Calculated properties

Crystal	Space group	System	experiment	Method	Remark	Result
W3MoSe8	Pmm2	+2.4% uniaxial strain along [010]	-	PBE+D3(BJ)	doubtful	mean electron effective mass 0.75 electron masses
Cd2SnCuO4	Pmm2	-	-	DFT-PBE	-	largest spin moment on one atom 0.528 μB
In₃Sc₅N₈	P3m1	-	-	PET-OMAD-S+D3(BJ) (machine-learned potential)	-	bulk modulus 161 GPa
cubic magnesium germanide	-	-	smallest direct gap = 1.64 eV	GW (G0W0@PBE)	-	calculated smallest direct gap 1.593 eV